| Compound | Space group | System | Theory | Remark | Result |
|---|---|---|---|---|---|
| Al1 Cu8 | - | (100)-oriented film, roughly 8 Å in thickness, a {110} face of the cubic parent, outermost copper substituted with silver | SOGGA | doubtful | electron work function 4.2 eV |
| Hf4 Pd1 Rh1 | Cmmm | - | PET-OMat-S (machine-learned potential) | - | K0 142 GPa |
| Ba3Sr2CaPd3Ag3 | C2 | - | r²SCAN+D3(BJ) | - | volume per atom 30 A^3/atom |
| B2 F2 O3 Pb1 | P31m | neutral Cu interstitial (Cu_i), supercell size: 24 atoms | r²SCAN+rVV10 | - | total spin magnetic moment of the cell 1 Bohr magnetons; largest atomic spin magnetic moment 0.296 Bohr magnetons |
| HfTe3 | P21/m | I substituting for Te (site 1 of 3), 1 in 24 | rVV10 | - | density of states within about 0.4 eV of the Fermi energy 0.336 states/eV per atom |
| TiMo2Al2 | P4/mbm | (100) surface, 13.5 Å film | DFT (LDA) | - | density of states within about 0.2 eV of the Fermi energy 0.693 states/eV per atom |
| Ge4 La2 Ni3 Pt1 | P-4m2 | - | DFT-PBEsol | - | density of states within about 0.4 eV of the Fermi energy 0.611 states/eV per atom |
| Fe4 Hf1 Ta4 Ti7 | C2/m | - | MACE-MPA-0 (machine-learned potential) | - | S-wave velocity of the polycrystalline material 2.249 km/s; Debye temperature ΘD from the average sound velocity 300.1 K |
| Cu4 Mn1 Se4(001) | I-42m | 5.6 Å slab | DFT-PBEsol | - | magnetic moment per atom 0.3 μB per atom |
| C2 Ga2 Mn1 V3 | P3m1 | - | DFT-HSE06 | - | density of states within about 0.4 eV of the Fermi energy 0.330 states/eV per atom; DOS spin polarization near EF -26.80 %; largest atomic spin magnetic moment 3.142 Bohr magnetons |
| Au1 Ca1 Sr2(010) | Pnma | 15.5 Å slab | DFT-HSE06 | - | density of states within about 0.2 eV of the Fermi energy 0.775 states/eV per atom |
| Ni5 Pd4(110) | I4/mmm | 11.0 Å slab | DFT-r2SCAN | - | density of states within about 0.2 eV of the Fermi energy 0.964 states/eV per atom; DOS spin polarization near EF -74.09 %; largest atomic spin magnetic moment 0.988 Bohr magnetons |
| HfPd5Cu2 | I4/mmm | (100) surface, 8.0 Å film | DFT-r2SCAN | - | mean nearest-neighbor separation 2.599 Å; height difference between the highest and lowest nuclei in the film 6.035 Å; minimum interatomic distance 2.527 Å |
| cubic NaO3Cl | - | substitutional Sr impurity at the Na site (Sr_Na), sublattice concentration 1/8 | SevenNet-0 (machine-learned potential) | - | substitutional energy -3.2 eV |
| Br1 Cu1 Se2 | P21/c | - | SOGGA11-X | - | calculated widest band gap in the vicinity of the Fermi level 3.374 eV; calculated occupied-unoccupied gap 3.374 eV |
| Ag2 As1 Sb1 Sr1(100) | P4/nmm | 4.6 Å slab | MS1 | doubtful | density of states within about 0.2 eV of the Fermi energy 0.491 states/eV per atom |